First-principles data

- Cu2RhMg (P4/mmm): DFT (LDA) lowest Γ-point phonon frequency excluding acoustic modes (imaginary reported as negative) 172.5 cm⁻¹